Calculated properties

gaseous Nb(SH)4, name: tetrakis(sulfanyl)niobium | binary-encounter-Bethe (BEB) theory on Hartree-Fock orbitals with an ωB97M-V threshold (remark: not checked against measurements) | total electron-impact ionization cross section Q$_{ion}$(8 eV): 0.0102 Å² | total electron-impact ionization cross section Q$_{ion}$(10 eV): 0.231 Å²
gaseous CoH(iPr-amd), name: (N,N'-diisopropylacetamidinato)hydridocobalt | binary-encounter-Bethe (BEB) theory on Hartree-Fock orbitals with an ωB97M-V threshold (remark: not checked against measurements; its ionization threshold is unsure) | total electron-impact ionization cross section Q$_{ion}$(8 eV): 0.0190 Å² | total electron-impact ionization cross section Q$_{ion}$(10 eV): 0.334 Å² | total electron-impact ionization cross section Q$_{ion}$(12 eV): 1.02 Å² | total electron-impact ionization cross section Q$_{ion}$(15 eV): 3.06 Å² | total electron-impact ionization cross section Q$_{ion}$(20 eV): 8.39 Å² | total electron-impact ionization cross section Q$_{ion}$(30 eV): 16.8 Å²
gaseous P(OEt)2, name: diethoxophosphorus | binary-encounter-Bethe (BEB) theory on G0W0 levels//ωB97X-D3(BJ) (remark: not checked against measurements) | total electron-impact ionization cross section Q$_{ion}$(8 eV): 0.0558 Å² | total electron-impact ionization cross section Q$_{ion}$(10 eV): 0.330 Å² | total electron-impact ionization cross section Q$_{ion}$(12 eV): 0.789 Å² | total electron-impact ionization cross section Q$_{ion}$(15 eV): 2.37 Å² | total electron-impact ionization cross section Q$_{ion}$(20 eV): 6.24 Å² | total electron-impact ionization cross section Q$_{ion}$(30 eV): 12.2 Å²
gaseous Si(NMe2)2(OiPr), name: bis(dimethylamido)(isopropoxo)silicon | binary-encounter-Bethe (BEB) theory on G0W0 levels//ωB97X-D3(BJ) (remark: not checked against measurements) | total electron-impact ionization cross section Q$_{ion}$(8 eV): 0.138 Å² | total electron-impact ionization cross section Q$_{ion}$(10 eV): 0.830 Å² | total electron-impact ionization cross section Q$_{ion}$(12 eV): 1.87 Å² | total electron-impact ionization cross section Q$_{ion}$(15 eV): 4.65 Å² | total electron-impact ionization cross section Q$_{ion}$(20 eV): 11.5 Å² | total electron-impact ionization cross section Q$_{ion}$(30 eV): 21.5 Å²